Simulation summary

With r2SCAN+U+rVV10, we obtain for tetragonal FrBaCrF5 (space group No. 139) a maximum atomic magnetic moment μ_max of 2.85 Bohr magnetons, a magnetization of 0.00 T and an energy gain of the FM state over the most stable alternative spin configuration of -69 meV per magnetic atom.

With DFT-r2SCAN, we obtain for monoclinic Y2NbReN6 (space group No. 4) an E_f of -1.12 eV per atom.